With OFR2, we obtain for LuCo<sub>3</sub>B<sub>2</sub> [P6/mmm] a N(E) within ~0.4 eV of E<sub>F</sub> of 0.600 states/eV per atom. Calculations on a Se dopant on an O site (site 2 of 3) in Na<sub>2</sub>ZnSi<sub>2</sub>O<sub>6</sub> [Fdd2] (1-in-24 replacement) with HSE yield a calculated largest spacing between adjacent energy levels near the Fermi level of 4.490 eV and a calculated highest occupied to lowest unoccupied eigenvalue gap of 4.490 eV. Calculations on Zr<sub>2</sub>Pd<sub>2</sub>Ag<sub>2</sub>InAl [P-4m2] with r2SCAN+SOC yield a N(E) within ~0.4 eV of E<sub>F</sub> of 0.400 states/eV per atom. With r²SCAN, we obtain for iron chromium sulfide (0 0 1) [C2/m] (d<sub>slab</sub> = 10.2 Å) (remark: doubtful) a net magnetic moment μ of 0.9 μB per atom. With r2SCAN+SOC, we obtain for AuAg<sub>2</sub> (1 0 0) [Immm] (d<sub>slab</sub> = 8.5 Å) (remark: doubtful) a work function of 4.4 eV. With r²SCAN, we obtain for a neutral Ga antisite on the Sb site in Y<sub>8</sub>GaSb<sub>3</sub>Te<sub>4</sub> [R-3m] (periodic cell with 32 atoms) a mean outward displacement of first-shell atoms from the defect site of -0.133 Å and a max. displacement of host atoms of 0.154 Å. With SCAN+rVV10, we obtain for WCr5 [P-1] a N(E) within ~0.4 eV of E<sub>F</sub> of 0.667 states/eV per atom. Calculations on a (11-20)-oriented slab of MgSn<sub>2</sub>As<sub>2</sub> (roughly 8 angstroms thick, using the ordered phase's crystallographic axes, outermost tin atoms replaced by germanium) with GGA-PBEsol yield a work function of 4.7 eV. Calculations on the (11-20) surface of PdNi2InSb [P3m1] (4.2 Å film) with HSE yield a calculated energy band gap of 0.0 eV. With r2SCAN+D3(BJ), we obtain for Ta<sub>2</sub>Te<sub>3</sub> [P2<sub>1</sub>/m] a N(E) within ~0.2 eV of E<sub>F</sub> of 0.348 states/eV per atom. With GGA-PBEsol, we obtain for a (001)-oriented slab of Mg<sub>4</sub>In<sub>5</sub>Ga (roughly 14 angstroms thick, using the ordered phase's crystallographic axes, outermost indium atoms replaced by aluminum) an avg. NN distance r<sub>NN</sub> of 2.867 Å, an out-of-plane distance between the outermost atoms of 11.50 Å and a separation between a replacement atom and the closest atom in the rest of the thin film of 2.759 Å. With HSE, we obtain for the (110) surface of Sn2GeSi [I-42d] (6.4 Å film, hydrogen-capped) a calculated E<sub>g</sub>^dir of 1.977 eV. With SG4, we obtain for RhRu6 [C2/m] a calculated energy band gap of 0.0 eV. Calculations on an In dopant on a Mg site in Mg<sub>2</sub>LaPt<sub>2</sub> [P2/m] (1-in-12 replacement) with r²SCAN yield a substitution energy of 0.0 eV. With HSE, we obtain for Pb<sub>3</sub>Sn<sub>2</sub>SeTe<sub>4</sub> [I4/mmm] a formation energy from the elements of -0.4 eV atom⁻¹. Calculations on Mg<sub>2</sub>ZnN<sub>2</sub> [C2/m] with GGA-PBEsol (remark: without LO-TO splitting) yield a highest Γ-point phonon frequency of 667 1/cm.